Calculated properties

PdZrWSe6 [Cm] by rev-vdW-DF2 → theoretical bandgap energy 0.00 eV
(010)-oriented YHf5N6 surface [C2/m], 14.5 Å thick film by BEEF-vdW → vacuum work function 3.86 eV
(110)-oriented Hf2ZnIn surface [P4/mmm], 4.3 Å thick film by r2SCAN+SOC (remark: doubtful: it includes the strain energy of another functional's geometry) → surface energy γ 1.61 J/m²
Rb2NbCl6 [Fm-3m], point defect Te_Cl, 1-in-24 replacement by r2SCAN → lattice constant a 10.16 Å, average distance from the dopant atom to the nearest neighboring atom 2.554 Å, ΔV/V (per-atom volumes) 2.864 %
Fe12B5Si [Immm], neutral point defect B_Fe (3-fold site), 36-atom host supercell by r2SCAN+rVV10 → density of states N(E) averaged over approximately EF ± 0.4 eV 0.542 states/eV per atom, spin polarization ratio near the Fermi energy -32.15 %, net magnetic moment of the simulation cell (spin only) 52.02 μB, max. atomic spin moment ms 2.666 μB
Mg2CdZnSe4 [P3m1] by mBEEF → effective mass of electrons 0.18 m_0
TlGaO2 [Ima2], neutral point defect V_Tl, 32 atoms per supercell, pure elements as reference by HSE06 (remark: doubtful: it includes the strain energy of another functional's geometry) → ΔEf 1.75 eV
TiCoNi2 [P4/mmm], Al substituting for Co, 1 in 8 by PBEsol+DMFT → largest persistent d-electron local moment in the paramagnet 0.248 μB, max. instantaneous d moment 1.618 μB
CaFePN [P4/nmm], point defect Zr_Ca, 1-in-8 replacement by HSE06 → substitutional energy -0.40 eV
Hf2ZrW3C6 [C2/m], neutral point defect V_W (site 2 of 2), 24-atom host supercell by r2SCAN-L → density of states N(E) averaged over approximately EF ± 0.4 eV 0.248 states/eV per atom
(100)-oriented Ba2InO3Br surface [P4/nmm], 8.5 Å thick film by HSE06 → mean distance to the closest neighbouring atom 2.408 Å, film thickness (nucleus to nucleus) 7.216 Å, shortest interatomic contact 2.036 Å
(10-10)-oriented ScCo2 surface [P63/mmc], 12.4 Å thick film by HSE03 → density of states N(E) averaged over approximately EF ± 0.2 eV 0.356 states/eV per atom, spin polarization ratio near the Fermi energy 20.22 %, max. atomic spin moment ms 2.118 μB
MgNiN [P42/mmc], point defect Sn_Mg, 1-in-8 replacement by PBEsol → density of states N(E) averaged over approximately EF ± 0.4 eV 0.577 states/eV per atom
(11-20)-oriented CrMoCN surface [P-3m1], 4.1 Å thick film by r2SCAN → surface energy γ 3.07 J/m²
Na5NpO6 [C2/m], neutral Na vacancy (site 2 of 3), 36-atom cell, from the pure elements by MACE-MPA-0+D3(BJ) (machine-learned potential) → ΔEf 3.65 eV
(001)-oriented RhNbO4 surface [P2/c], 7.7 Å thick film by HSE06 → E_vac − E_VBM 6.75 eV